Calculated properties

compound, space group, case, method, remark, result
Ga2O3 (amorphous), -, "O atom (bonded to 3 Ga; 2.64 Å from the defect) at interstitial H (charge -1; as H on metal; nearest metals Ga at 1.6 Å, Ga at 2.3 Å, Ga at 2.6 Å, Ga at 2.7 Å and Ga at 3.1 Å)", HSE06 on r2SCAN geometries, such values missed their lab check; a learned potential made the glass; usually not the lowest form at this charge; includes a lasting rearrangement of the glass, ¹⁷O QCC (C_Q) 5.42 MHz
interstitial H in amorphous In-Ga-Zn oxide (In:Ga:Zn = 1:1:2), -, 162-atom sample no. 5, HISS, a learned potential made the glass; not checked against measurements, "energy below the CB edge at which the formation energies of the most stable +1 site and the most stable -1 site cross (hydride only for charge -1) -0.53 eV; energy of the conduction band minimum relative to the (+1/-1) transition level, between each charge state's most favourable site -0.52 eV"
the reaction BH2N(C(CH3)(NCH3))(CH3)* → BHN(C(CH3)(NCH3))(CH3)* + H* on Co(0001), -, -, RPBE//rev-vdW-DF2, -, activation energy from the adsorbed reactant 0.63 eV; TS energy vs. gas-phase reactant 0.09 eV
an O vacancy near the interface of HfO2/SiO2 on Si0.75Ge0.25(001) strained to Si, -, "0.7 Å into the amorphous SiO2 from interface 1, the upper (001) face of Si0.75Ge0.25 against SiO2, total charge +1, reaction: among the atoms of Si-H-Si, a step that breaks Si-H and forms Si-Si and O-H", HISS, one path at one site in one model; a more direct path may be much lower; not checked against measurements, energy barrier from the initial state to the transition state 2.51 eV
"Si(100)-(2×1), with one H on each dimer atom", -, "reaction SiMe3(NMe2) → SiMe3* + NMe2* (opening one of the surface's Si-Si bonds; SiMe3(NMe2) = (dimethylamino)trimethylsilane), 1.18 nm² cell", HSE06-D3(BJ)//r2SCAN+rVV10, r2SCAN+rVV10 missed its lab check on barriers, surface reaction barrier starting from the adsorbed state 2.03 eV; apparent activation energy relative to the separated reactants 1.48 eV
bond scission in Ta(NH2)Cl3* to give TaCl3* and NH2* on the N-terminated ε-TaN(10-11) slab, -, -, r2SCAN+rVV10//rev-vdW-DF2, the same calculation in rev-vdW-DF2 missed its lab check, activation energy from the adsorbed reactant 0.54 eV
"WOF4 + BH3 → WH(BH2O)F4 (addition, gas phase)", -, -, CCSD(T)//ωB97X-D3(BJ), not checked against measurements, 298 K reaction enthalpy -3.2 kJ/mol
non-crystalline In–Ga–Zn oxide with [In]:[Ga]:[Zn] = 2:1:1, -, "O atom (bonded to 3 In and 1 Ga at 1.85 to 2.33 Å), melt-quench model no. 5, without defects", r2SCAN, such values missed their lab check; a learned potential made the glass, ¹⁷O QCC (C_Q) -3.43 MHz; quadrupole asymmetry parameter η 0.33
a-Si3N4 with 4.3 NH2/nm² and 4.3 NH/nm², -, "reaction [CHO2]* + Hf(NMe2)4 → NMe2* + [CHO2]Hf(NMe2)3 (Hf(NMe2)4 = tetrakis(dimethylamido)hafnium) at a full inhibitor layer of HCOOH (bound by HCOOH + NH2* → CHO2* + NH3; 4.3 per nm²), less one molecule per cell,, slab cell with a surface area of 1.16 nm²", optB88-vdW//r2SCAN+rVV10, not checked against measurements; an unconfirmed saddle; its edge-sharing tetrahedra may be unusually reactive; one patch of a glass that a learned potential made; the slab has a lower form, apparent activation energy relative to the separated reactants -0.27 eV; surface reaction barrier starting from the adsorbed state 1.00 eV
amorphous HfO2 film surface with an areal OH density of 6.7/nm², -, "reaction [CH3S]* + HfCp(NMe2)3 → NMe2* + [CH3S]Hf(C5H5)(NMe2)2 (HfCp(NMe2)3 = (cyclopentadienyl)tris(dimethylamido)hafnium) at a full inhibitor layer of methanethiol (bound by MeSH + OH* → CH3S* + H2O; 3.3 per nm²), 1.19 nm² supercell, gas pressure 10 Pa", transition-state theory on ωB97M-V//r2SCAN+rVV10, "not checked against measurements; from a constrained structure, not a true saddle; one patch of a glass that a learned potential made; the true top may be higher; with estimated vibrations", "log10 of the net rate per site in s⁻¹ at 150 °C, ignoring competing reactions -1.9; log10 of the net rate per site in s⁻¹ at 250 °C, ignoring competing reactions -2.9; log10 of the net rate per site in s⁻¹ at 350 °C, ignoring competing reactions -3.6"
gaseous Ru(CO)2(PMe3), -, name: dicarbonyl(trimethylphosphine)ruthenium, binary-encounter-Bethe (BEB) theory on Hartree-Fock orbitals with an ωB97M-V threshold, not checked against measurements; Hartree-Fock's electronic state may differ from DFT's, total ionization cross section at an incident electron energy of 50 eV 22.2 Å²; total ionization cross section at an incident electron energy of 70 eV 23.7 Å²; total ionization cross section at an incident electron energy of 100 eV 23.3 Å²; total ionization cross section at an incident electron energy of 200 eV 18.9 Å²; total ionization cross section at an incident electron energy of 500 eV 11.3 Å²; total ionization cross section at an incident electron energy of 1000 eV 6.88 Å²
short-circuited SrIrO3/KNbO3/SrIrO3 (001) capacitor with a tetragonal P4mm film and IrO2-terminated electrodes, -, "thickness 17 cation planes, terminated by KO, SrIrO3 in the cubic perovskite structure strained to match the ferroelectric, abrupt junctions, single-domain state", spin-polarized r2SCAN+rVV10 on geometries relaxed without spin, the same calculation in r2SCAN+rVV10 missed its lab check; sensitive to spin; includes any change in the interface's bonding, ΔΦ_B for electrons (P away from electrode − P toward electrode) 0.94 eV
"SiO2 on strained Si0.75Ge0.25(001), lattice-matched in-plane to Si", -, "Si dangling bond (backed by two Si and one Ge, a model of the Pb1 centre) near the interface, 1.0 Å into the Si0.75Ge0.25 from interface 1, total charge -1, reaction: Si-H + H in a bond of the channel → bare Si + H2", r2SCAN + transition-state theory with a kT/h prefactor, one path at one site in one model; the bonds that change differ from those named; the products have a lower arrangement; the same calculation in HSE06 missed its lab check, decadic logarithm of the ZPVE-corrected rate constant of the reverse reaction in s⁻¹ at 125 °C 1.2; decadic logarithm of the ZPVE-corrected rate constant of the reverse reaction in s⁻¹ at 400 °C 6.2
"P42/nmc tetragonal Hf0.5Zr0.5O2, Y on 12.5% of cation sites, compensating O vacancies on 3.12% of O sites", -, "stress-free, Hf14Zr14Y4O62 SQS supercell, one configuration", PBEsol, "not checked against measurements; the tetragonal cell is distorted, and is tetragonal only on average", average high-frequency dielectric constant ε_∞ 5.21
non-crystalline In–Ga–Zn oxide with [In]:[Ga]:[Zn] = 5:1:6, -, "13 non-hydroxyl O atoms (those within 4 Å of the defect) at interstitial H (charge +1; as a hydroxyl; nearest metals Zn at 2.4 Å, Zn at 2.5 Å, In at 2.5 Å, Zn at 2.5 Å and Ga at 2.6 Å)", r2SCAN, "not checked against measurements; a learned potential made the glass; without the cell's charged background, about 0.2 eV higher per unit of positive charge", average initial-state O 1s core-level binding energy shift relative to the same atoms in the defect-free structure 0.13 eV
4H-carborundum, P6_3mc, "gold substituting for carbon (Au_C), lattice site of multiplicity 2 and Wyckoff letter b, bonded to 4 Si, bond lengths averaging 1.88 Å", r2SCAN, -, "shortest Au–Si separation, defect charge +3 2.29 angstrom; displacement of Au from the lattice site in charge state +3 0.00 angstrom; shortest Au–Si separation, defect charge +2 2.27 angstrom; displacement of Au from the lattice site in charge state +2 0.12 angstrom; shortest Au–Si separation, defect charge 0 2.22 angstrom; displacement of Au from the lattice site in charge state 0 0.12 angstrom"